When Rh(cod)Cp adsorbed on Rh(111) precovered with 3.8 NH per nm² (1.57 nm² cell, cod: 1,5-cyclooctadiene) is calculated with rev-vdW-DF2, the d_max(Rh-C) within the adsorbate is 2.29 Å and the largest C-C bond length inside the adsorbate is 1.54 Å.